Computed values

At the DFT (r2SCAN) level, rutile-type iridium oxide (-1% uniaxial strain along [110]) shows a density of states within about 0.2 eV of the Fermi level of 0.473 states/eV per atom, a Drude plasma energy (mean over directions) of 3.917 eV, a resistivity times mean free path, ρλ (mean over directions) of 11.97 10⁻¹⁶ Ω m², an energy relative to the unstrained cell of 1.578 meV/atom and a uniaxial stress, positive in tension of -4.894 GPa. According to hybrid DFT (HSE06), MoRh3Ga2 in P4/mmm has a density of states within about 0.2 eV of the Fermi level of 0.285 states/eV per atom. According to MS1, rhombohedral W2TiSi2C5 in R3m, #160 (+1% uniaxial strain along [0001]) has a density of states within about 0.2 eV of the Fermi level of 0.331 states/eV per atom. At the hybrid DFT (HSE06) level, tetragonal BaNi2SbAs in I4mm, #107 shows a density of states within about 0.2 eV of the Fermi level of 0.467 states/eV per atom. At the hybrid DFT (HSE06) level, YMoSn in P4/nmm shows a density of states within about 0.2 eV of the Fermi level of 0.885 states/eV per atom. At the DFT (PBEsol) level, hexagonal CaRhP in P6_3/mmc, #194 shows a density of states within about 0.2 eV of the Fermi level of 0.667 states/eV per atom, a shear modulus (Hill average) of 32.83 GPa, a Young's modulus (Hill average) of 88.63 GPa, an elastic constant C11 of 200.2 GPa, an elastic constant C12 of 146.3 GPa and an elastic constant C13 of 51.77 GPa. According to r²SCAN+SOC, LiRu2B2 in P4/mbm has a density of states within about 0.2 eV of the Fermi level of 0.396 states/eV per atom. According to OFR2, tetragonal TiAl2Si in I-4m2, #119 has a density of states within about 0.2 eV of the Fermi level of 0.223 states/eV per atom and a mean Fermi velocity of 2.885 10⁵ m/s. At the rVV10 level, monoclinic GaSbSeTe2 in C2/m, #12 shows a density of states within about 0.2 eV of the Fermi level of 0.114 states/eV per atom. At the DFT (LDA) level, tetragonal silicon phosphide in I4mm, #107 shows a density of states within about 0.2 eV of the Fermi level of 0.190 states/eV per atom, a mean Fermi velocity of 14.83 10⁵ m/s, a Drude plasma energy (mean over directions) of 8.341 eV, a Drude plasma energy (in the basal plane) of 9.916 eV, a Drude plasma energy (along c) of 3.476 eV and a resistivity times mean free path, ρλ (mean over directions) of 10.32 10⁻¹⁶ Ω m². At the r²SCAN+D3(BJ) level, tetragonal InCu2SiS4 in I-42m, #121 shows a density of states within about 0.2 eV of the Fermi level of 0.233 states/eV per atom. According to OFR2, Ti3HfC3N in Amm2 (on the lattice of Ti3NbC3N) has a density of states within about 0.2 eV of the Fermi level of 0.220 states/eV per atom.